DFT results

r²SCAN+rVV10 predicts that Ag₂BrI₃ [P-1] has a crystallographic density Dx of 6.02 g/cc and a cohesive energy per atom of 2.25 eV per atom. r2SCAN meta-GGA gives Ca3RuO6 [P21/c] a crystallographic density Dx of 4.18 g/cc, a decomposition energy ΔEd (compound minus competing phases) of 7 meV per atom and a cohesive energy per atom of 5.36 eV per atom. DFT (PBEsol) gives Ti3Tc2Sn [P-3m1] a crystallographic density Dx of 8.11 g/cc, a decomposition energy ΔEd (compound minus competing phases) of -3 meV per atom and a total DOS at the Fermi energy of 0.27 per eV per atom. r²SCAN+U+rVV10 predicts that ecandrewsite (zinc metatitanate) has a crystallographic density Dx of 5.23 g/cc and a decomposition energy ΔEd (compound minus competing phases) of -1 meV per atom. In experiments on it, the density is 5.16 g/cm³.